monoclinic NbTe2, Mg_Nb (site 2 of 2), 1-in-9 replacement
functional: vdW-DF2
D(E) averaged from about 0.4 eV below to about 0.4 eV above E_F: 0.581 states/eV per atom

tetragonal RhCo [P4/mmm]
functional: DFT-HSE06
magnetic moment: 1.56 μB/atom